DFT results

GaN (gallium nitride), P incorporated on the N sublattice neighboring As incorporated on the N sublattice (PN–AsN), +1 charge state, S = 1/2, symmetry close to C1
functional: r²SCAN on HSE06 geometries
combined contribution of all arsenic atoms to the net spin magnetisation: 0.28 electrons
combined contribution of all gallium atoms to the net spin magnetisation: 0.18 electrons
combined contribution of all nitrogen atoms to the net spin magnetisation: 0.29 electrons
combined contribution of all phosphorus atoms to the net spin magnetisation: 0.24 electrons